PBE predicts that Si₆GeC₅ in No. 8 (remark: doubtful: it includes the strain energy of another functional's geometry) has an energy of mixing from SiGe and SiC in the Imm2 structure of 96.11 meV/atom.